When K4ClF3 [Pm-3m] is calculated with LDA, the ΔHf is -2.6 eV per atom. When RhCu [Pmmn] is calculated with PBEsol, the ΔHf is 0.1 eV per atom. We ran PET-OMAD-S (machine-learned potential) on KYTe2 [R-3m] and found that its ΔHf is -1.4 eV per atom. When ScTi3N4 [Pm-3m] is calculated with PBEsol, the ΔHf is -2.0 eV per atom.